DFT results

According to DFT-PBEsol, a Bi-on-Si substitution in orthorhombic Si₂N₂O (disilicon dinitride oxide) in No. 36 (Bi doping level: 25%) has a total spin moment m_s of the cell of 0.996 μB and a largest local magnetic moment (spin contribution) of 0.209 μB.
At the DFT-r2SCAN level, P substituting for O in a sheet of SnO2 (12.5% P) shows a total spin moment m_s of the cell of 1 μB and a largest local magnetic moment (spin contribution) of 0.321 μB.
At the DFT-PBEsol level, As substituting for Se in Sn3PtS7Se in R3m (1 in 4) shows a total spin moment m_s of the cell of 0.996 μB and a largest local magnetic moment (spin contribution) of 0.257 μB.
At the DFT (LDA) level, a Cl-on-Se substitution in rhombohedral MgPbSSe in No. 160 (Cl doping level: 25%) (remark: doubtful) shows a total spin moment m_s of the cell of 0.000 μB and a largest local magnetic moment (spin contribution) of 0.000 μB.
At the DFT-PBE level, a P-on-O substitution in a sheet of WO₂ (tungsten(IV) oxide) (P doping level: 4.17%) (remark: doubtful) shows a total spin moment m_s of the cell of 0.355 μB and a largest local magnetic moment (spin contribution) of 0.016 μB.
According to DFT-r2SCAN, a neutral Li vacancy in NaLiNb2O6 in R3 (40-atom cell) has a total spin moment m_s of the cell of 1 μB and a largest local magnetic moment (spin contribution) of 0.091 μB.
According to DFT-PBE, V substituting for Zr in Ba2HfZrO6 in Fm-3m (14.3% V) has a total spin moment m_s of the cell of 0.996 μB and a largest local magnetic moment (spin contribution) of 0.933 μB.
At the DFT-PBEsol level, a Nb-on-Cr substitution in C40 chromium disilicide in No. 180 (1 of 9 replaced) (remark: doubtful) shows a total spin moment m_s of the cell of 0.290 μB and a largest local magnetic moment (spin contribution) of 0.082 μB.
According to optB88-vdW, Si substituting for In (site 4 of 4) in In4Se3S in P3m1 (1 in 16) (remark: doubtful: the moment doesn't fit the electron count, so bands are partly filled on this k-mesh) has a total spin moment m_s of the cell of 0.773 μB and a largest local magnetic moment (spin contribution) of 0.089 μB.
At the DFT-HSE06 level, an I-on-S substitution in trigonal ordered MoS₀.₅SeTe₀.₅ in No. 156 (1 of 4 replaced) (remark: doubtful) shows a total spin moment m_s of the cell of 1 μB.
At the DFT-PBE level, Pb substituting for K in KTaO3 in Pm-3m (25% Pb) (remark: doubtful) shows a total spin moment m_s of the cell of 0.261 μB and a largest local magnetic moment (spin contribution) of 0.053 μB.
According to PBE+D3(BJ), a Te-on-Br substitution in trigonal BiBr₃ (bismuth(III) bromide) in No. 162 (Te doping level: 8.33%) has a total spin moment m_s of the cell of 1 μB and a largest local magnetic moment (spin contribution) of 0.437 μB.
At the HSEsol level, an In-on-Mg substitution (4-fold site) in hexagonal Mg₂Hf₃O₈ in No. 186 (1 of 4 replaced) (remark: doubtful) shows a total spin moment m_s of the cell of 0.500 μB and a largest local magnetic moment (spin contribution) of 0.189 μB.
At the DFT-PBEsol level, a Se-on-As substitution in hexagonal K₃As (tripotassium arsenide) in No. 194 (1 of 6 replaced) (remark: doubtful: the moment doesn't fit the electron count, so bands are partly filled on this k-mesh) shows a total spin moment m_s of the cell of 0.745 μB and a largest local magnetic moment (spin contribution) of 0.015 μB.
According to DFT-r2SCAN, a Te-on-P substitution in orthorhombic Na₃AlP₂ in No. 72 (Te doping level: 6.25%) (remark: doubtful: the moment doesn't fit the electron count, so bands are partly filled on this k-mesh) has a total spin moment m_s of the cell of 0.500 μB and a largest local magnetic moment (spin contribution) of 0.031 μB.
According to DFT-PBEsol, a neutral Ca vacancy in rhombohedral Ca₂NI in No. 166 (simulation box of 28 atoms) has a total spin moment m_s of the cell of 2 μB.